Computed values

1. iron(III) titanate (space group C2/c): DFT-HSE06 largest unsigned sphere-projected magnetic moment among iron sites 3.89 μB, largest unsigned sphere-projected magnetic moment among oxygen sites 0.13 μB
2. strontium chlorate (space group Fdd2): DFT-r2SCAN energy spacing of the two uppermost valence bands 0.00 eV